Compound & Space group & Case & Method & Linear expansion coefficient α at room temperature from uMLIP molecular dynamics [×10⁻⁶ K⁻¹] \\
\hline
C$_{2}$GeV$_{3}$ & P6$_{3}$/mmc & temperature: 1600 & PET-OMat, by classical dynamics at 300 K & 10.8 \\